Calculated properties

MS-PBEl gives TiRu5Al4 in P4/mmm, #123 (at a pressure of 2.5 GPa) a N(E) within ~0.2 eV of EF of 0.722 states/eV per atom. GGA-PBEsol predicts that Zr5Mn3 in P4/mmm, #123 has a N(E) within ~0.2 eV of EF of 1.253 states/eV per atom. LDA predicts that Sr4RhAg3 in R-3m, #166 has a N(E) within ~0.2 eV of EF of 0.534 states/eV per atom. AM05 predicts that FeMnS3 in P21/m, #11 has a N(E) within ~0.2 eV of EF of 0.772 states/eV per atom, a degree of spin polarisation around EF of -35.25 % and a largest atomic spin magnetic moment of 2.277 μB. mBEEF gives Ti5Cu3Al2 in P3m1 a N(E) within ~0.2 eV of EF of 0.750 states/eV per atom. r²SCAN predicts that HfCrN in P4/nmm (-1% uniaxial strain along [001]) has a N(E) within ~0.2 eV of EF of 0.511 states/eV per atom, a strain-induced change in total energy of 1.556 meV atom⁻¹ and a stress along the uniaxial loading direction (positive for tension) of -3.777 GPa. vdW-DF-cx gives Zr2Au2C in R-3m, #166 (cell parameters taken from Ti2Au2C) a N(E) within ~0.2 eV of EF of 0.340 states/eV per atom. r²SCAN predicts that Ti5C4N in Immm, #71 has a N(E) within ~0.2 eV of EF of 0.180 states/eV per atom. HSEsol gives Nb4AlGeC2 in P-6m2 a N(E) within ~0.2 eV of EF of 0.247 states/eV per atom, a Hill shear modulus of 125.1 GPa, an E_VRH of 313.0 GPa, an elastic stiffness coefficient c11 of 342.8 GPa, an elastic stiffness coefficient c12 of 115.3 GPa and an elastic stiffness coefficient c13 of 162.1 GPa. BEEF-vdW gives B20 RhSn (at a pressure of 4.5 GPa) a N(E) within ~0.2 eV of EF of 0.307 states/eV per atom. SOGGA11 gives CoNi5 in P2/m, #10 (biaxial ε∥ = +1.5%, (100) plane) a N(E) within ~0.2 eV of EF of 1.687 states/eV per atom, a degree of spin polarisation around EF of -78.03 %, a largest atomic spin magnetic moment of 1.776 μB, a strain-induced change in total energy of 3.479 meV atom⁻¹ and a mean in-plane stress σ∥ (positive = tensile) of 4.370 GPa. HSE predicts that MnNiSi in P63/mmc, #194 (at a pressure of 3 GPa) has a N(E) within ~0.2 eV of EF of 0.251 states/eV per atom, a degree of spin polarisation around EF of -21.92 % and a largest atomic spin magnetic moment of 4.006 μB.